Computed values

Task: estimate the r²SCAN+rVV10 result for the reaction O-H* + HfCpCl3 → O-Hf(C5H5)Cl2* + HCl (HfCpCl3 = trichloro(cyclopentadienyl)hafnium) at a full inhibitor layer of butanethiol (bound by BuSH + OH* → C4H9S* + H2O; 3.3 per nm²) on non-crystalline HfO2 with 6.7 surface OH groups per square nanometer (simulation cell cross-section 1.19 nm²) (remark: not checked against measurements; one patch of a glass that a learned potential made).
Answer: reaction energy between isolated reactants and isolated products -0.32 eV

Task: estimate the r²SCAN+rVV10 result for the reaction [C3H7O]* + MoO2Cl2 → Cl* + [C3H7O]MoO2Cl at a full inhibitor layer of isopropanol (bound by iPrOH → C3H7O* + ½ H2; 5.0 per nm²) on clean TiN(100) surface (simulation cell cross-section 1.78 nm²) (remark: not checked against measurements).
Answer: reaction energy between isolated reactants and isolated products 0.20 eV

Q: What does optB88-vdW//r²SCAN+rVV10 give for the reaction O-[C3H9Si]* + Al(iBu)3 → O-Al(iBu)2* + [C3H9Si]iBu (Al(iBu)3 = triisobutylaluminium) at a full inhibitor layer of (dimethylamino)trimethylsilane (bound by SiMe3(NMe2) + H* → SiC3H9* + C2H7N; 2.8 per nm²), less one molecule per cell, on amorphous SiO2 with 4.1 OH per nm² (1.45 nm² cell) (remark: not checked against measurements; includes a rearrangement of the surface; one patch of a glass that a learned potential made; the slab has a lower form)?
A: The ΔEr for forming the adsorbed products from the non-interacting reactants is -1.18 eV and the reaction energy between isolated reactants and isolated products is -1.03 eV.